Calculated properties

With r2SCAN ΔSCF on r2SCAN+rVV10 geometries, we obtain for a surface Ni atom (bonded to 6 Si, and to N of the adsorbate; 1.7 Å below the adsorbate-free surface's top heavy atom) beside adsorbed atomic N on clean NiSi(010) (Pnma setting, b the shortest axis) (θ = 0.89 nm⁻²) (remark: its lab check passed, but had no case like this; the thin slab distorts; the surface is metastable, as it has a lower form; its calibration, in a metal, may not carry over) a core-level Ni 2p3/2 binding energy (from the Fermi level, calibrated to one measured line) of 853.31 eV.

Calculations on a surface Ni atom (bonded to 6 Al and 4 Ni, and to Ge of the adsorbate; 0.1 Å below the adsorbate-free surface's top heavy atom) beside reacted GeCl4 (split into Cl3Ge (on Al and Ni) and Cl (on Al and Ni)) on bare NiAl(110) (coverage 1.08 per nm²) with RPBE ΔSCF on r2SCAN+rVV10 geometries (remark: its lab check passed, but had no case like this; other products may be lower) yield a core-level Ni 2p3/2 binding energy (from the Fermi level, calibrated to one measured line) of 853.29 eV and a core-level Ni 2p3/2 binding-energy shift (relative to the substrate's own line) of 0.42 eV.